DFT results

Calculations on TmMnSi (space group Pnma, no. 62) with r2SCAN yield a ρ of 7.63 g/cm³, a formation energy ΔEcp relative to the most competing phases of -11 meV/atom and a D(EF) of 0.75 per eV per atom.
With r2SCAN, we obtain for SrCoRuO₅ (space group C2/c, no. 15) a ρ of 5.30 g/cm³, a formation energy ΔEcp relative to the most competing phases of 41 meV/atom and a crystal binding energy relative to isolated atoms of 5.12 eV per atom.
Calculations on Fe5B6 (space group Cmmm) with r2SCAN yield a ρ of 6.60 g/cm³, a formation energy ΔEcp relative to the most competing phases of 54 meV/atom, a crystal binding energy relative to isolated atoms of 5.68 eV per atom and a D(EF) of 0.47 per eV per atom.
With r2SCAN, we obtain for Fe₂BeSi (space group I4/mmm, no. 139) a ρ of 6.24 g/cm³, a formation energy ΔEcp relative to the most competing phases of 69 meV/atom, a crystal binding energy relative to isolated atoms of 4.62 eV per atom and a D(EF) of 0.55 per eV per atom.